Simulation summary

HSE06 hybrid DFT predicts that a substitutional Au impurity at the In site in bixbyite In$_{2}$O$_{3}$ (Ia$\bar{3}$) (indium site of S$_{6}$ point symmetry, uncharged defect) has an on-site force constant of Au along the softest direction of 13.4 eV/Å², an intermediate principal value of the onsite force-constant tensor Φ$_{ii}$ of the gold atom of 33.6 eV/Å² and an on-site force constant of Au along the stiffest direction of 36.5 eV/Å².